First-principles data

TaZrScO6 (P4_2nm, No. 102), +0.75% shear strain between [001] and [110] / DFT-PBEsol (remark: doubtful) / electron effective mass m*: 1.39 m0
C14H4Se12 (P-1) / HSEsol+SOC / electron effective mass m*: 2.24 m0
In5Br4I (C2/m, No. 12) / DFT-PBEsol (remark: doubtful) / electron effective mass m*: 0.22 m0
Bi2O2S (Pnnm, No. 58), +0.5% biaxial strain in the (100) plane / DFT-PBEsol / electron effective mass m*: 0.18 m0
VSc2AsO8 (I-4, No. 82), +1% uniaxial strain along [001] / DFT-r2SCAN / electron effective mass m*: 3.47 m0
C4F6 (R-3m, No. 166), at 4.5 GPa / HSE06+D3 (remark: doubtful) / electron effective mass m*: 3.50 m0
NaRbPo (P4/nmm, No. 129) / mBEEF / electron effective mass m*: 0.21 m0
Hg3SnS4 (P-43m, No. 215) / DFT-PBEsol (remark: doubtful: the gap is so narrow that the bands may be inverted) / electron effective mass m*: 0.28 m0
ZnMg3Cd4S2Te6 (Cm, No. 8), +3% shear strain between [010] and [100] / vdW-DF-C09 / electron effective mass m*: 0.12 m0
Ga4Al2AsSb5 (C2), +1% biaxial strain in the (001) plane, other dimensions held / DFT-HSE06 / electron effective mass m*: 0.06 m0
InSbS3 (P3m1), on the lattice of InSbSe3 / r²SCAN+D3(BJ) / electron effective mass m*: 0.31 m0
Cd6BeS7 (R3, No. 146) / DFT-r2SCAN / electron effective mass m*: 0.18 m0
BiLuC3N6 (R3, No. 146), +1% biaxial strain in the (0001) plane / DFT-r2SCAN / electron effective mass m*: 1.24 m0
TaLaMg2O6 (R3, No. 146) / DFT-r2SCAN (remark: doubtful) / electron effective mass m*: 2.38 m0
MnMg4STe4 (I-4, No. 82) / LAK (remark: doubtful) / electron effective mass m*: 0.84 m0
Zn3Pb2Se5 (R3m, No. 160), at 3 GPa / DFT (LDA) / electron effective mass m*: 0.70 m0
SiCl4 (I-43m, No. 217), at 1 GPa / r²SCAN+D3(BJ) / electron effective mass m*: 0.82 m0
UNa2O4 (Pbam, No. 55), +1.5% shear strain between [010] and [100] / r²SCAN+D4 (remark: doubtful) / electron effective mass m*: 9.25 m0
HfSiO4 (Cmmm, No. 65), on the lattice of TiSiO4 / mBJ / electron effective mass m*: 0.70 m0
CsHgTlCl6 (P312), +1% uniaxial strain along [11-20] / DFT-HSE06 / electron effective mass m*: 0.85 m0
HfCdF6 (P3, No. 143) / BEEF-vdW / electron effective mass m*: 0.72 m0
vacancy-ordered double perovskite PtRb2Cl6 (Fm-3m, No. 225), -0.5% biaxial strain in the (001) plane / DFT-PBEsol (remark: doubtful) / electron effective mass m*: 0.68 m0
C4H4I2ZnN2 (Imma, No. 74) / sX-LDA / electron effective mass m*: 1.36 m0
GeO2 (Pbca, No. 61), on the lattice of TiO2 / DFT-r2SCAN / electron effective mass m*: 0.19 m0